Simulation summary

rhombohedral InAlS2 (R-3m) was studied in HSE06 (remark: without LO-TO splitting), where its highest Γ-point phonon frequency equals 397 1/cm.
orthorhombic InV2Hf3 (Cmmm) was studied in HSE06, where its density of electronic states g(E) within roughly 0.2 eV on either side of the Fermi level equals 0.274 states/eV per atom, its spin polarisation near the Fermi level equals -72.69 % and its maximum local spin moment equals 2.441 μB.
Within r2SCAN, Au2CuSn (R3m) (-1% biaxial strain in the (10-10) plane) is found to have a unit-cell parameter c of 13.97 Å, a mass density of 12.68 g/cm^3, a mean nearest-neighbour distance of 2.630 Å, a minimum first-shell coordination distance d_min of Cu of 2.612 Å, a maximum first-shell bond length around copper of 2.684 Å and an ε⊥ (normal to the (10-10) plane) of 1.754 %.
rhombohedral ZnPt3CaSr (R3m) (at 5 GPa) was studied in AM05, where its average volume per atom equals 18.0 Å^3/atom.
tetragonal HfCu2MgTe4 (I-42m) (-3% biaxial strain in the (001) plane) was studied in r²SCAN+D3(BJ) (remark: doubtful), where its static dielectric constant κ equals 10.9.
Within PET-OMat-S (machine-learned potential), tetragonal Zn2CuAg (I-4m2) (remark: without LO-TO splitting) is found to have a highest Γ-point phonon frequency of 183 1/cm.
orthorhombic Al3InAs4 (Amm2) (on the lattice of InAl3P4) was studied in M11, where its calculated bandgap energy equals 5.78 eV.
monoclinic LiAuY (Cm) was studied in r²SCAN+SOC, where its average volume per atom equals 20.4 Å^3/atom.
tetragonal CuRu3V2 (P4/mmm) was studied in r2SCAN, where its mass density equals 9.895 g/cm^3, its mean nearest-neighbour distance equals 2.535 Å, its unit-cell parameter a equals 3.010 Å, its unit-cell parameter c equals 8.680 Å and its average Cu-site bond length (14 nearest neighbors) equals 2.737 Å.
trigonal AlVC2 (P3m1) was studied in r2SCAN, where its bulk resistivity at room temperature equals 36.6 micro-ohm cm.
Within PET-OMat-S (machine-learned potential), tetragonal Cr8Nb3Ta (P-4m2) is found to have a S-wave velocity of the polycrystalline material of 2.713 km/s and a Debye temperature from elastic wave velocities of 378.0 K.
RbLiCdO2 (C2/m) was studied in PBEsol, where its wavenumber of the lowest-lying optical phonon at the Brillouin zone centre (negative if imaginary) equals 49.02 1/cm, its relative permittivity εr (electronic contribution, averaged over directions) equals 3.938 and its zero-frequency electronic refractive index (directional average) equals 1.984.